monoanion [GeF3]⁻ in water solution, trigonal pyramidal, singlet; B3LYP-D4/C-PCM with 12 explicit outer waters; mean bond length from Ge to F 1.889 Å; number of hydrogen bonds donated to the outer waters 0.00; number of hydrogen bonds accepted from the outer waters 5